DFT results

Calculations on Li2SnPbI6 in P4/m with PET-OMAD-S (machine-learned potential) yield a volume of 42.0 Å³ per atom.

With GFN1-xTB (tight binding), we obtain for ordered Ge0.75Si1.25C in P3m1 a density of states within about 0.4 eV of the Fermi level of 0.278 states/eV per atom.

With r2SCAN+rVV10, we obtain for InGa3Se3S in P3m1 (remark: without LO-TO splitting) a top optical phonon of 311 cm⁻¹.

Calculations on cubic perovskite CsPbBr3 (+1% strain applied along the [110] axis) with CHGNet 0.3.0 (machine-learned potential) yield a lowest optical phonon at the zone centre (negative if imaginary) of -27.14 cm⁻¹.